PBEsol run on NiAl (Pm-3m), step along [1-10] on the (110) surface, unreconstructed, one layer high, from the vicinal (2 2 -1) surface with terraces 5.7 Å wide, second lowest-energy edge termination in PBEsol at midway chemical potentials, whose least coordinated atom is Ni with 7 neighbours, with 0.5 fewer Al atoms per period than the crystal and its terraces would have, for the Ni atom with 10 neighbours within 2.98 Å finished: outward displacement from the bulk site (normal to the vicinal surface) = -0.11 Å, mean change in its bond lengths from the bulk = -2.3 %, centre of its occupied d states (relative to the Fermi level) = -1.93 eV
PBEsol run on iridium (Ir) (Fm-3m), kink in the close-packed type-B ledge, whose riser is a triangular microfacet, on the (111) surface, 6-fold coordinated Ir site (neighbors within 3.25 Å) on vicinal (13 15 7) with 7.8 Å wide terraces and a kink–kink distance of 9.5 Å, no reconstruction finished: outward displacement from the bulk site (normal to the vicinal surface) = -0.17 Å, mean change in its bond lengths from the bulk = -3.3 %, centre of its occupied d states (relative to the Fermi level) = -2.76 eV
PBEsol run on wolfram (W) (Im-3m), kink in the [001]-oriented step on the (110) surface, 8-fold coordinated W site (neighbors within 3.28 Å) on vicinal (10 5 -1) with 6.7 Å wide terraces and a kink–kink distance of 7.9 Å, no reconstruction finished: outward displacement from the bulk site (normal to the vicinal surface) = -0.18 Å, mean change in its bond lengths from the bulk = -2.9 %, centre of its occupied d states (relative to the Fermi level) = -2.23 eV
PBEsol run on tungsten silicide (WSi2), step edge parallel to [1-10] between (110) terraces, C11b structure, unreconstructed, one layer high, from the vicinal (3 3 -2) surface with terraces 11.7 Å wide, third lowest-energy edge termination in PBEsol at midway chemical potentials, whose least coordinated atom is W with 5 neighbours, with 1 fewer Si atom per period than the crystal and its terraces would have, for the Si atom with 7 neighbours within 3.13 Å finished: outward displacement from the bulk site (normal to the vicinal surface) = 0.01 Å, mean change in its bond lengths from the bulk = 0.0 %
r2SCAN run on Si (Fd-3m), (311) surface, 18.0 Å slab, relaxed in the 1×1 cell, cut between atomic planes 0.41 Å apart, for the outermost Si atom finished: outward displacement from the bulk site = -0.78 Å, lateral displacement from the bulk site = 0.85 Å, Bader charge = -0.08 e, shortest Si-Si distance = 2.359 Å
PBEsol run on ruthenium monoaluminide (RuAl) (Pm-3m), step running parallel to [010] on Al-terminated (100) terraces, unreconstructed, one layer high, from the vicinal (401) surface with terraces 11.9 Å wide, second lowest-energy edge termination in PBEsol at midway chemical potentials, whose least coordinated atom is Al with 8 neighbours, with 0.5 fewer Al atoms per period than the crystal and its terraces would have, for the Al atom with 8 neighbours within 3.09 Å finished: outward displacement from the bulk site (normal to the vicinal surface) = -0.15 Å, mean change in its bond lengths from the bulk = -2.3 %
PBEsol run on molybdenum (Mo) (Im-3m), step edge parallel to [1-10] between (110) terraces, unreconstructed monolayer-high step modeled by a (7 7 -2) vicinal slab with 10.9 Å terraces, at the Mo site having 9 neighbors within a radius of 3.25 Å finished: outward displacement from the bulk site (normal to the vicinal surface) = -0.15 Å, mean change in its bond lengths from the bulk = -2.3 %, centre of its occupied d states (relative to the Fermi level) = -2.39 eV
r2SCAN run on zinc metal (Zn) (P6_3/mmc), (10-10)-oriented surface, slab t = 15.8 Å, (1×1) relaxed, layer spacing at cut d = 1.51 Å, Zn site 2.19 Å below top atom (remark: may depend on the slab's thickness) finished: outward displacement from the bulk site = -0.16 Å, lateral displacement from the bulk site = 0.34 Å, Bader charge = -0.03 e, shortest Zn-Zn distance = 2.566 Å